- cubic silicon (Si) in Fd3̄m, cleavage along a (100) plane doped with Ge at Si sites, 1.69 Ge per nm² or 1 per 4 primitive cells of the plane, neutral cell, cut between atomic planes 1.36 Å apart: r²SCAN (remark: on a k-mesh that may miss the band edges) theoretical Eg with the two halves rigidly pulled apart by 2.2 Å 0.00 eV
- Σ5 (310)[001] symmetric tilt grain boundary in diamond-cubic C: r²SCAN (remark: from thin grains and few k-points, so it can be tenths of an eV off) theoretical Eg 4.32 eV
- Σ19 (532)[-111] symmetric tilt grain boundary in diamond-cubic Ge: HSE06 (remark: from thin grains and few k-points, so it can be tenths of an eV off; a lower structure may exist; may depend on the cell's size) theoretical Eg 0.72 eV, highest occupied level relative to the bulk VBM -0.19 eV, lowest unoccupied level relative to the bulk conduction band minimum -0.18 eV
- the Σ99 (557)[1-10] symmetric tilt grain boundary in rock-salt MgO: HSE06 (remark: from thin grains and few k-points, so it can be tenths of an eV off; the two grains' band edges are offset, which narrows the gap) theoretical Eg 5.09 eV, highest occupied level relative to the bulk VBM 0.37 eV, lowest unoccupied level relative to the bulk conduction band minimum -0.90 eV